formula, system, functional, smallest-magnitude principal component of the carbon-13 HFC tensor [MHz], ¹³C hyperfine tensor eigenvalue with the second-largest absolute value [MHz], principal ¹³C hyperfine coupling constant of largest magnitude [MHz], core spin-polarisation contribution to the ¹³C Fermi contact term [MHz]
4H-silicon carbide, "P–N defect pair (P_Si–N_i), 4H polytype, charge +1, spin 1/2, on the quasi-cubic site of Si, about C1 symmetry, nucleus: C with 1 N at 1.36 Å, 1 P at 1.73 Å and 1 Si at 1.82 Å, with the most spin", hybrid DFT (HSE06), 6.41, 8.22, 203, -76.1